PET-OMAD-S+D3(BJ) (machine-learned potential) predicts that silicon on the aluminum site in trigonal InAlAs<sub>2</sub> [#156] (1 in every 9 substituted) has an energy of substitution of 1.05 eV.